First-principles data

Within PBE, a neutral O vacancy in CaCuO2 (P4/mmm) (32-atom cell) is found to have an electronic density of states near the Fermi level (within about 0.4 eV) of 0.182 states/eV per atom.
A 2D form of HfS₂Se₂Zr (C2/m) (2 monolayers) was studied in HSE06@PBE, where its calculated energy band gap equals 1.2 eV.
the LuNaSSe(100) surface (I4₁md) (film 11.2 angstroms in thickness) was studied in r2SCAN, where its E_surf equals 0.4 J/m2.
Si_Ga (site 3 of 4) in Ga₄SSe₂Te (P3m1) (1 out of 16) was studied in PBE+D3(BJ), where its cell parameter a equals 3.823 Å, its lattice constant c equals 15.94 Å, its average bond length at the dopant site (4 nearest neighbors) equals 2.400 Å and its change in average atomic volume equals -0.751 %.
I_S (site 4 of 6) in magnesium zinc sulfide MgZn₅S₆ (P3m1) (1 out of 18) was studied in PW91, where its calculated widest band gap in the vicinity of the Fermi level equals 1.757 eV and its calculated energy gap between occupied and unoccupied states equals 0.000 eV.
Within PBEsol, the epsilon-Ag₃Sn(100) surface (film 9.6 angstroms in thickness) is found to have an average nearest-neighbor distance of 2.903 Å, a film thickness t from the outermost nuclear positions of 7.298 Å and a minimum distance between any two atoms of 2.884 Å.
Within LDA, the (110) surface of Li2SiO3 (Cmc21) (9.2 Å film) is found to have an E_surf of 1.8 J/m2.
the GeSi₂Sn(112̄0) surface (R3m) (6.2 Å slab, dangling bonds saturated with H) was studied in r2SCAN, where its conduction band minimum below the vacuum level equals 3.1 eV.
Within SevenNet-0 (machine-learned potential), ScInAlGaN4 (P2/m) is found to have a mixing enthalpy with respect to P2/m ScInAl₂N₄ and P2/m ScInGa₂N₄ of 6.453 meV/atom.
Neutral In_Al (next to 4 As) in Al₂As₅In₄Sb (Cm) (36-atom cell, μi = μi(pure element)) was studied in PET-OMat-S+D3(BJ) (machine-learned potential), where its E_form equals 0.4 eV.
A 2D form of MoS₂ (molybdenum disulfide) was studied in PBE, where its ionization energy equals 5.9 eV.
Within PET-MAD-S 1.6+D3(BJ) (machine-learned potential), AgCl₆K₂Sb (Fm3̄m) is found to have an E_form of -1.5 eV/atom.